ErCu2Ga2 in P4/nmm, tetragonal was studied in r²SCAN, where its mass density equals 8.75 g cm⁻³, its energy above the convex hull of competing phases equals 8 meV/atom and its density of states at the Fermi energy equals 0.44 per eV per atom.

Ni7Ge4 in Imm2, orthorhombic was studied in r²SCAN, where its mass density equals 8.80 g cm⁻³, its energy above the convex hull of competing phases equals 26 meV/atom, its cohesive energy of the solid equals 4.61 eV/atom and its density of states at the Fermi energy equals 0.52 per eV per atom.

C14 HfFe2 was studied in r²SCAN, where its mass density equals 11.06 g cm⁻³, its energy above the convex hull of competing phases equals 12 meV/atom, its cohesive energy of the solid equals 5.47 eV/atom and its density of states at the Fermi energy equals 0.52 per eV per atom.

Na4Cu3GaO8 in C2/m was studied in r²SCAN+U, where its mass density equals 4.58 g cm⁻³ and its energy above the convex hull of competing phases equals 39 meV/atom.

Within r²SCAN+rVV10, Rb2NiP2 in Cmcm is found to have a mass density of 3.69 g cm⁻³, an energy above the convex hull of competing phases of -37 meV/atom and a cohesive energy of the solid of 3.30 eV/atom.

GaSnO2 in R-3m, rhombohedral was studied in r²SCAN, where its mass density equals 6.90 g cm⁻³, its energy above the convex hull of competing phases equals 131 meV/atom, its cohesive energy of the solid equals 4.47 eV/atom and its density of states at the Fermi energy equals 0.10 per eV per atom.

Au2SnF8 in P-1 was studied in r²SCAN+rVV10, where its mass density equals 7.05 g cm⁻³, its energy above the convex hull of competing phases equals 23 meV/atom and its cohesive energy of the solid equals 3.41 eV/atom.

LaCd6 in I4/mmm, tetragonal (spin polarization neglected) was studied in r²SCAN, where its mass density equals 8.25 g cm⁻³, its cohesive energy of the solid equals 1.70 eV/atom and its density of states at the Fermi energy equals 0.433 per eV per atom.

Cu2ZnSiTe3S in Cm was studied in r²SCAN, where its mass density equals 5.46 g cm⁻³, its energy above the convex hull of competing phases equals 48 meV/atom and its cohesive energy of the solid equals 3.27 eV/atom.

Ho6HgSe4 in Cmcm, orthorhombic was studied in r²SCAN+rVV10, where its mass density equals 9.26 g cm⁻³, its energy above the convex hull of competing phases equals -7 meV/atom and its density of states at the Fermi energy equals 0.55 per eV per atom.

Within r²SCAN, CaNiPd3O8 in R-3m, rhombohedral is found to have a mass density of 5.22 g cm⁻³, an energy above the convex hull of competing phases of 31 meV/atom and a cohesive energy of the solid of 4.28 eV/atom.

Pd7Se4 in P2_12_12, orthorhombic was studied in r²SCAN+rVV10, where its mass density equals 9.27 g cm⁻³, its energy above the convex hull of competing phases equals -8 meV/atom, its cohesive energy of the solid equals 4.12 eV/atom and its density of states at the Fermi energy equals 0.44 per eV per atom. Measurements on it find a density of 9.39 g/cm³ (annealed at 405 C).

AgCu2NbSe4 in P-42m, tetragonal was studied in r²SCAN+rVV10, where its mass density equals 5.55 g cm⁻³, its energy above the convex hull of competing phases equals -2 meV/atom and its cohesive energy of the solid equals 4.17 eV/atom.

TlHfSe2 in P-3m1, trigonal was studied in r²SCAN+rVV10, where its mass density equals 8.85 g cm⁻³, its energy above the convex hull of competing phases equals 2 meV/atom, its cohesive energy of the solid equals 4.77 eV/atom and its density of states at the Fermi energy equals 0.43 per eV per atom.

CaYSi2 in Pmmn, orthorhombic was studied in r²SCAN+rVV10, where its mass density equals 3.43 g cm⁻³, its energy above the convex hull of competing phases equals 4 meV/atom, its cohesive energy of the solid equals 4.82 eV/atom and its density of states at the Fermi energy equals 0.38 per eV per atom.

RbK2Ag3P2 in R-3m, rhombohedral was studied in r²SCAN+rVV10, where its mass density equals 4.35 g cm⁻³, its energy above the convex hull of competing phases equals -15 meV/atom and its cohesive energy of the solid equals 2.81 eV/atom.

alpha-germanium selenide was studied in r²SCAN+rVV10, where its mass density equals 5.32 g cm⁻³, its energy above the convex hull of competing phases equals 29 meV/atom and its cohesive energy of the solid equals 3.59 eV/atom. Experiment gives it a density of 5.52 g/cm³ (orthorhombic) and a cohesive energy of 642 kJ/mol (heats of formation).

Within r²SCAN, 3R-CaGe2 in R-3m is found to have a mass density of 4.29 g cm⁻³, an energy above the convex hull of competing phases of -47 meV/atom, a cohesive energy of the solid of 3.84 eV/atom and a density of states at the Fermi energy of 0.15 per eV per atom.

Hf3WN6 in Cmc2_1, orthorhombic was studied in r²SCAN, where its mass density equals 10.95 g cm⁻³, its energy above the convex hull of competing phases equals 47 meV/atom and its cohesive energy of the solid equals 7.04 eV/atom.

Within r²SCAN+rVV10, BaSi in Cmcm is found to have a mass density of 4.42 g cm⁻³, an energy above the convex hull of competing phases of -27 meV/atom, a cohesive energy of the solid of 4.08 eV/atom and a density of states at the Fermi energy of 0.25 per eV per atom. As measured, it has a density of 4.433 g/cm³ (X-ray).

Th3Ge2 in P4/mbm, tetragonal was studied in r²SCAN+rVV10, where its mass density equals 10.63 g cm⁻³, its energy above the convex hull of competing phases equals -16 meV/atom, its cohesive energy of the solid equals 6.20 eV/atom and its density of states at the Fermi energy equals 0.81 per eV per atom. In the lab, it shows a density of 10.48 g/cm³ (tetragonal).

Hg2CdSe2S in Imm2, orthorhombic was studied in r²SCAN+rVV10, where its mass density equals 7.05 g cm⁻³, its energy above the convex hull of competing phases equals 38 meV/atom and its cohesive energy of the solid equals 2.28 eV/atom.

Within r²SCAN, ScZrN2 in P4/mmm, tetragonal is found to have a mass density of 5.83 g cm⁻³, an energy above the convex hull of competing phases of -7 meV/atom, a cohesive energy of the solid of 6.93 eV/atom and a density of states at the Fermi energy of 0.21 per eV per atom.

η-Ti3NiAl2N was studied in r²SCAN, where its mass density equals 4.95 g cm⁻³, its energy above the convex hull of competing phases equals -54 meV/atom, its cohesive energy of the solid equals 5.42 eV/atom and its density of states at the Fermi energy equals 0.30 per eV per atom.

Nb6Mo5Ru in Immm, orthorhombic was studied in r²SCAN, where its mass density equals 9.53 g cm⁻³, its energy above the convex hull of competing phases equals -7 meV/atom, its cohesive energy of the solid equals 6.26 eV/atom and its density of states at the Fermi energy equals 0.55 per eV per atom.

Co21Al2B6 in Fm-3m was studied in r²SCAN, where its mass density equals 8.04 g cm⁻³, its energy above the convex hull of competing phases equals 32 meV/atom, its cohesive energy of the solid equals 5.11 eV/atom and its density of states at the Fermi energy equals 0.84 per eV per atom.

Cd4TeS3 in I-42m, tetragonal was studied in r²SCAN+rVV10, where its mass density equals 5.14 g cm⁻³, its energy above the convex hull of competing phases equals 23 meV/atom and its cohesive energy of the solid equals 2.83 eV/atom.

SrZnOSe in P63mc was studied in r²SCAN+rVV10, where its mass density equals 5.06 g cm⁻³, its energy above the convex hull of competing phases equals 3 meV/atom and its cohesive energy of the solid equals 4.32 eV/atom.

Within r²SCAN+U, chromium antimonate (CrSbO4) in Cmmm, orthorhombic is found to have a mass density of 6.09 g cm⁻³ and an energy above the convex hull of competing phases of 10 meV/atom.

Bi2MgMnO6 in R3, rhombohedral was studied in r²SCAN+U, where its mass density equals 8.24 g cm⁻³ and its energy above the convex hull of competing phases equals 11 meV/atom.

calcium sulfite (CaSO3) in R-3, rhombohedral was studied in r²SCAN, where its mass density equals 2.64 g cm⁻³, its energy above the convex hull of competing phases equals 129 meV/atom and its cohesive energy of the solid equals 4.98 eV/atom.

Within r²SCAN, Tb3Co2Ge4 in C2/m, monoclinic is found to have a mass density of 8.65 g cm⁻³, an energy above the convex hull of competing phases of 16 meV/atom and a density of states at the Fermi energy of 0.46 per eV per atom.